Computed values

[PBE0-D3(BJ)//ωB97X-D3(BJ)] gas-phase dissociative ionization e⁻ + HfH(NMe2)3 → Hf(NMe2)3 + H⁺ + 2 e⁻ (remark: not checked against measurements): thermochemical threshold energy at 0 K = 17.05 eV
[r2SCAN+rVV10] bare Si(100) slab with p(2×2) dimer buckling, O atom (in CO; bonded to C) of reacted Mo(CO)6 (split into C5MoO5 (on Si) and CO (on Si)), coverage 0.85 × 10¹⁴ cm⁻² (remark: other products may be lower): bond length O-C = 1.14 Å, height above the adsorbate-free surface's top heavy atom = 1.9 Å
[LC-ωPBE-D3(BJ)/SMD//B3LYP-D4] GeH(SiH3)F-H + H2O2 reaction (aqueous Ge-H oxidation, cluster model of SiGe), 3 additional explicit water molecules, 1 M etchant, single-step oxidation, alternative to the lowest pathway found (remark: this method missed its lab check; ωB97M-V's barriers for Ge and SiGe are far above those from measured etch rates): Gibbs energy barrier at 25 °C (largest rise from the reactants or any minimum reached first) = 196.0 kJ/mol
[r2SCAN+rVV10//rev-vdW-DF2] dissociation step *CH3CH → *CH3 + *CH on the (110) facet of NiAl terminated by both Al and Ni (remark: not checked against measurements): reaction energy (each species adsorbed separately) = -0.09 eV
[r2SCAN] GaN (P63mc) with Se on 6.25% of the N sites (2.7×10²¹ cm⁻³), periodic array of neutral dopants, at the undoped r2SCAN lattice (remark: not checked against measurements): mean linear lattice strain if the cell were freed = 1.758 %, lattice strain along c if the cell were freed = 2.146 %, lattice strain perpendicular to c if the cell were freed = 1.563 %, linear lattice strain per dopant density = 6.40 Å³, calculated change in the band gap from the dopants' lattice strain alone = -0.373 eV
[HSE06] a-InGaZnO (In:Ga:Zn = 10:1:1) with one O atom replaced by F (remark: a learned potential made the glass; not checked against measurements; the sites that gave a value needn't be typical): standard deviation over sites of the reaction energy of filling the O vacancy (from ½F2, charge 0 when empty and +1 when filled, Fermi level at the conduction band minimum) = 0.48 eV
[HSE06] wurtzite GaN [P63mc], Mg on Ga's site next to O on N's site, in its lowest form at each charge (remark: not checked against measurements): lowest principal value of the elastic dipole (positive if it expands the crystal) (charge 0) = 2.0 eV, middle principal value of the elastic dipole (positive if it expands the crystal) (charge 0) = 3.4 eV, highest principal value of the elastic dipole (positive if it expands the crystal) (charge 0) = 3.5 eV
[r2SCAN with a full core hole] amorphous multicomponent oxide with In, Ga and Zn cations in a mole ratio of 1:1:4, O atom (neighbours Zn at 1.91 Å (which has 3 O), Zn at 1.96 Å (4 O), Zn at 1.98 Å (4 O), Zn at 2.02 Å (4 O); 2.9 Å from the defect) at an O vacancy (charge +2; the missing O was bonded to 1 In, 1 Ga and 1 Zn; nearest metals In at 2.2 Å, Zn at 2.3 Å, Ga at 2.8 Å, Zn at 3.1 Å and Zn at 3.4 Å), 1 eV smearing, energy calibration from the experimental ZnO peak position (remark: not checked against measurements; a learned potential made the glass): peak cross-section of the O K-edge absorption (1st of 3 peaks) = 1.07 Mb, peak cross-section of the O K-edge absorption (2nd of 3 peaks) = 0.49 Mb, peak cross-section of the O K-edge absorption (3rd of 3 peaks) = 0.39 Mb